First-principles data

[HSE06] YScInN3 (space group Pmmm): computed bandgap = 1.83 eV
[SevenNet-l3i5 (machine-learned potential)] Hf2MnAs2 (space group Cm): bulk modulus B = 86 GPa
[PBEsol] alpha-Ge(001) surface, H-capped slab of thickness 15.6 Å: nucleus-to-nucleus film thickness excluding hydrogen atoms = 14.11 Å, closest contact distance among atoms other than hydrogen = 2.442 Å
[rSCAN] HfTiO4 (space group I-4m2), (100) surface, 3.9 Å film: computed bandgap = 4.16 eV [measured: HfTiO4 (orthorhombic, Pbcn): optical gap 3.42 eV (film, as deposited, indirect allowed transition, XPS Hf:Ti 0.48:0.52, optical absorption)]
[vdW-DF-C09] ZrN, (10-10) film, about 8 Å thick, with Mo for the outermost Zr: total magnetic moment per atom = 0.09 Bohr magnetons per atom
[PET-OMat-S (machine-learned potential)] wurtzite MgTe(10-10) surface, d_slab = 4.0 Å: γ_surf = 0.25 J/m^2
[PBEsol] Al5BO (space group C2): computed bandgap = 0.00 eV
[LDA] CsAs4F13 (space group I-4), V_{F} (q = 0) (site 4 of 4), relative to the pure elements, supercell of 36 atoms (remark: doubtful: it includes the strain energy of another functional's geometry): E_f = 4.79 eV
[r²SCAN] ordered Ta0.5Nb0.5Co3 (space group P-6m2), V_{Co} (q = 0) (site 2 of 2), supercell size: 24 atoms: mean outward displacement of first-shell atoms from the defect site = -0.012 Å, greatest distance moved by any host atom = 0.087 Å
[PBE] TiPt3Si4 (space group Pm), Ge substituting for Si (site 1 of 4), 1 in 16: substitution energy = 0.28 eV
[PBEsol] Sn2PbSeTe2(11-20) surface (space group P3m1), d_slab = 6.6 Å: valence band maximum below the vacuum level = 4.44 eV
[r²SCAN] SnSi4C3Ge2 (space group I-4m2) (remark: doubtful: it includes the strain energy of another functional's geometry): ΔEf = 0.37 eV per atom
[HSE06] ordered AlP0.75As0.25(11-20) surface (space group R3m), d_slab = 7.9 Å: computed bandgap = 2.04 eV
[PBE] ordered Zn0.5Cd0.5Ni2O4 (space group I-4m2): total magnetic moment per atom = 0.29 Bohr magnetons per atom
[PBEsol] PdNi (space group R-3m): V/N = 12.7 Å³/atom
[r²SCAN] Sc5InN6 (space group C2/m): V/N = 11.7 Å³/atom